{"compound": "Ba2ScBiN6 (barium scandium bismuth nitride)", "space_group": "No. 123", "system": "2/2 SL", "method": "HISS", "calculated band gap [eV]": 0.00}
{"compound": "RbTlF2", "space_group": "Amm2", "system": "1 + 1 superlattice", "method": "PBE0", "calculated band gap [eV]": 4.68}
{"compound": "silver(III) oxide", "space_group": "No. 43", "method": "evGW0@r2SCAN", "calculated band gap [eV]": 1.34}
{"compound": "intermetallic Hf2Sn", "space_group": "No. 139", "method": "HSE06", "calculated band gap [eV]": 0.00}
{"compound": "intermetallic MnNbCo4", "space_group": "No. 51", "system": "2/2 SL", "method": "GGA-PBEsol", "calculated band gap [eV]": 0.00}
{"compound": "Ca4LaLuGe2N2", "space_group": "P4/mmm", "system": "1 + 1 superlattice", "method": "GGA-PBEsol", "calculated band gap [eV]": 0.00}
{"compound": "intermetallic Co3Al", "space_group": "No. 225", "method": "MS-PBEl", "calculated band gap [eV]": 0.00}
{"compound": "Cr4AsP", "space_group": "P4/mmm", "system": "1 + 1 superlattice", "method": "MGGAC", "remark": "not the ground state", "calculated band gap [eV]": 0.00}
{"compound": "intermetallic Mg4Co2Zn3Cd3", "space_group": "No. 166", "system": "2/2 SL", "method": "GGA-PBEsol", "calculated band gap [eV]": 0.00}
{"compound": "RbAlAs (rubidium aluminum arsenide)", "space_group": "No. 12", "method": "B3PW91", "calculated band gap [eV]": 1.40}
{"compound": "TiSeS", "space_group": "Imma", "system": "1 + 1 superlattice", "method": "PBEsol+DMFT", "calculated band gap [eV]": 0.00}
{"compound": "MgHf2", "space_group": "R-3m", "method": "r²SCAN", "calculated band gap [eV]": 0.00}